DFT results

At the LDA level, a strontium-on-potassium substitution in ordered Cs0.5K0.5O (C2/c, No. 15) (1 of 8 replaced) (remark: doubtful) shows a net spin moment of the cell of 0.001 μB and a largest spin moment on one atom of 0.000 μB.

According to rVV10, a neutral C vacancy in HgC4N2H4Br2 (C2/m) (26-atom cell) (remark: doubtful: the cell's symmetry or starting geometry may have kept it from a lower structure) has a net spin moment of the cell of 2 μB.

At the r²SCAN level, a chromium-on-copper substitution in cuprite cuprous oxide (1 of 16 replaced) shows a net spin moment of the cell of 5 μB and a largest spin moment on one atom of 3.968 μB.

According to TASK, an oxygen-on-chlorine substitution (site 3 of 3) in AtCl3 (Cmc21, No. 36) (1 of 24 replaced) has a net spin moment of the cell of 1.006 μB and a largest spin moment on one atom of 0.422 μB.

According to PBEsol, V substituting for Zr in a sheet of ZrS2 (11.1% V) has a net spin moment of the cell of 1 μB and a largest spin moment on one atom of 0.850 μB.

At the SCAN level, neutral iron on the platinum site in FePtSb2Zr2 (I-42d, No. 122) (24 atoms/cell) (remark: doubtful) shows a net spin moment of the cell of 2 μB.

At the PBEsol level, a neutral missing scandium atom in a sheet of ClScSe (36 atoms/cell) (remark: doubtful: the moment doesn't fit the electron count, so bands are partly filled on this k-mesh) shows a net spin moment of the cell of 0.500 μB and a largest spin moment on one atom of 0.190 μB.

At the LDA level, a tellurium-on-iodine substitution (3-fold site) in SrI2 (strontium iodide) (Pbca, No. 61) (1 of 16 replaced) shows a net spin moment of the cell of 1 μB.

According to rev-vdW-DF2, a bismuth-on-molybdenum substitution (site 2 of 3) in ordered MoSe1.5Te0.5 (Imm2, No. 44) (25% Bi doping) (remark: doubtful) has a net spin moment of the cell of 0.315 μB and a largest spin moment on one atom of 0.186 μB.

At the LDA level, Mo substituting for Ta in B-Ta2O5 (C2/c) (25% Mo) shows a net spin moment of the cell of 1 μB and a largest spin moment on one atom of 0.656 μB.

At the EV93 level, a copper-on-zinc substitution in BeI4Zn (I222, No. 23) (1 of 8 replaced) shows a net spin moment of the cell of 1.069 μB and a largest spin moment on one atom of 0.357 μB.

According to PBEsol, a gold-on-gallium substitution in corundum-type gallium oxide (25% Au doping) has a net spin moment of the cell of 2 μB and a largest spin moment on one atom of 0.840 μB.

At the HSE06 level, an yttrium-on-calcium substitution in cubic perovskite rubidium calcium hydride (7.14% Y doping) (remark: doubtful) shows a net spin moment of the cell of 1 μB.

According to r²SCAN, a neutral missing magnesium atom (site 2 of 3) in CaMg6O8V (P4/mmm, No. 123) (32 atoms/cell) has a net spin moment of the cell of 4 μB and a largest spin moment on one atom of 1.604 μB.

At the MS-B86bl level, a palladium-on-indium substitution in zinc-blende indium phosphide (F-43m, No. 216) (1 of 16 replaced) (remark: doubtful: the moment doesn't fit the electron count, so bands are partly filled on this k-mesh) shows a net spin moment of the cell of 1.889 μB and a largest spin moment on one atom of 0.556 μB.

At the r2SCAN+D3(BJ) level, Se substituting for Cl in Fr2SiCl6 (Fm-3m) (1 in 24) shows a net spin moment of the cell of 1 μB and a largest spin moment on one atom of 0.514 μB.

According to PBEsol, F substituting for O (next to 4 Mg and 2 Ni) in MgNiO2 (Pmmm) (1 in 24) (remark: doubtful) has a net spin moment of the cell of 0.001 μB and a largest spin moment on one atom of 1.266 μB.

At the r2SCAN+D3(BJ) level, a neutral As vacancy (site 1 of 5) in In4Ga3P2As5 (R3m) (42-atom cell) (remark: doubtful: the moment doesn't fit the electron count, so bands are partly filled on this k-mesh) shows a net spin moment of the cell of 0.875 μB and a largest spin moment on one atom of 0.095 μB.

According to rVV10, a cadmium-on-gallium substitution (site 3 of 7) in ordered Ga0.875Al0.125Te0.25Se0.75 (P3m1, No. 156) (1 of 28 replaced) (remark: doubtful: the moment doesn't fit the electron count, so bands are partly filled on this k-mesh) has a net spin moment of the cell of 0.555 μB and a largest spin moment on one atom of 0.041 μB.

At the r²SCAN level, a neutral Co-on-Ta antisite in Ti2Ta2Co (I4/mmm) (25-atom cell) (remark: doubtful) shows a net spin moment of the cell of 3.127 μB.

According to PBEsol+D3(BJ), a bismuth-on-tellurium substitution in GaNaTe2 (I-42d, No. 122) (1 of 16 replaced) has a net spin moment of the cell of 0.999 μB and a largest spin moment on one atom of 0.252 μB.

According to AM05, a neutral missing gallium atom (site 1 of 2) in AlGa2N3 (Cc, No. 9) (36 atoms/cell) has a net spin moment of the cell of 2.998 μB and a largest spin moment on one atom of 0.457 μB.

At the MS-PBEl level, a lutetium-on-strontium substitution in scheelite strontium tungstate (10% Lu doping) shows a net spin moment of the cell of 0.998 μB.

According to PBEsol, a sulfur-on-bromine substitution (site 2 of 2) in Br6InScTl2 (R3, No. 146) (1 of 18 replaced) has a net spin moment of the cell of 1 μB and a largest spin moment on one atom of 0.225 μB.

According to r²SCAN, the neutral iron self-interstitial in Cl6FeFr2Na (Fm-3m, No. 225) (30 atoms/cell) has a net spin moment of the cell of 17 μB and a largest spin moment on one atom of 3.900 μB.

According to SCAN, an iron-on-platinum substitution in H5K3Pt (P4/mbm, No. 127) (1 of 4 replaced) has a net spin moment of the cell of 2 μB and a largest spin moment on one atom of 1.956 μB.

According to SCAN, a bismuth-on-tellurium substitution in MgTe (magnesium telluride) (Imm2, No. 44) (1-in-16 doping, with +0.5% equibiaxial strain parallel to (110)) has a net spin moment of the cell of 1 μB and a largest spin moment on one atom of 0.384 μB.

According to vdW-DF2, a chlorine-on-oxygen substitution (6-fold site) in GdKNaO5Ta (P4/nmm, No. 129) (1 of 20 replaced) has a net spin moment of the cell of 29 μB and a largest spin moment on one atom of 6.758 μB.

At the DD-RSH-CAM level, a palladium-on-aluminum substitution in 2H delafossite silver aluminate (1 of 8 replaced) shows a net spin moment of the cell of 1 μB and a largest spin moment on one atom of 0.571 μB.

According to r2SCAN0, a neutral As vacancy (next to 1 B) in Al3B2As5 (Cm) (30-atom cell) has a net spin moment of the cell of 1 μB.

According to HSE06, a rhenium-on-antimony substitution (site 1 of 2) in hexagonal GST-147 (P-3m1, No. 164) (1 of 12 replaced) (remark: doubtful) has a net spin moment of the cell of 0.000 μB and a largest spin moment on one atom of 0.000 μB.

At the PBEsol level, Ni substituting for Tl (site 1 of 2) in RbScTl2Cl6 (R3) (1 in 6) shows a net spin moment of the cell of 1 μB and a largest spin moment on one atom of 0.890 μB.